LiHgGaS3 in C2221 by HSE06 hybrid DFT => volume 21.9 Å³ per atom
ZnCoLa2B in #129 by r2SCAN+rVV10 => volume 20.1 Å³ per atom
Sr2LiSbTe in #194 by r2SCAN+rVV10 => volume 31.5 Å³ per atom
Tm3BO6 in #36 by r2SCAN meta-GGA => volume 11.5 Å³ per atom
CrHf15Mg16B64 in #191, spin-paired calculation by r2SCAN meta-GGA => volume 9.7 Å³ per atom
ZrPdTe in #129 by DFT (PBEsol) => volume 20.7 Å³ per atom
Bi3Pt4Sb5 in #146 by DFT (PBEsol) => volume 23.5 Å³ per atom
Pb7HgAl16Se16S16 in P2 by HSEsol => volume 24.1 Å³ per atom